Calculated properties

Within r2SCAN+rVV10, the band of the antisymmetric Si-O stretch of O bonded to La and two Si (one mode per cell) at the reacting site after the step La-O-H* + Hf(NMe2)4 → La-O-Hf(NMe2)3* + HNMe2 (earlier: LaCp3 binds at O-H and loses Cp as CpH, then H2O replaces the grafted group's Cp with OH, releasing CpH (twice)) on hydroxylated (101) face of α-cristobalite SiO2 with 4.9 OH nm⁻² present as single silanols (simulation cell of 1.6 nm²) (remark: such values missed their lab check in r2SCAN+rVV10; other bonds also changed, which the equation doesn't show; the product may have lower forms) is found to have a ν̃_harm of 1074 cm^-1 and a harmonic frequency with H replaced by D of 1074 cm^-1.
Within PBEsol, the band of the O-H stretch of OH bonded to Al (the lower in wavenumber of 2 such; one mode per cell) at the reacting site before the step O-H* + HfCl4 → O-HfCl3* + HCl on a-Al2O3 surface at a coverage of 7.2 OH/nm² (simulation cell of 1.1 nm²) (remark: such values missed their lab check in r2SCAN+rVV10; one small patch, and a learned potential made the glass; other bonds also changed, which the equation doesn't show) is found to have a ν̃_harm of 3748 cm^-1.
The band of the rock of CH3 bonded to Si (the 3rd highest in wavenumber of 3 such; one mode per cell) at the reacting site after the step O-H* + SiMe3(NMe2) → O-SiMe3* + HNMe2 on TiN(111) with a full layer of O where the next N would be and H on 1/3 of those O (simulation cell of 0.9 nm²) was studied in r2SCAN+rVV10 (remark: such values missed their lab check in r2SCAN+rVV10; an idealized termination; the product may have lower forms), where its ν̃_harm equals 683 cm^-1 and its harmonic frequency with H replaced by D equals 512 cm^-1.
Within r2SCAN+rVV10, the band of the skeletal bend at CH bonded to two C and Si (mixed with the Si-C stretch of CH bonded to two C and Si; bend of CH bonded to two C; the lower in wavenumber of 2 such; one mode per cell) at the reacting site after the step Si-H* + CoCp2 → Si-C5H5* + CoH(C5H5) on H-terminated Si(100)-(2×1) (one H per dimer atom) (simulation cell of 1.2 nm²) (remark: the product may have lower forms) is found to have a ν̃_harm of 696 cm^-1.